Task: estimate the r2SCAN result for Sr3C (Cmme).
Answer: calculated density 3.083 g cm⁻³, average nearest-neighbor distance ⟨dNN⟩ 2.932 Å, cell parameter a 6.846 Å, unit-cell parameter b 21.81 Å, cell parameter along the c axis 3.966 Å and mean radius of the first coordination shell around the strontium site 3.707 Å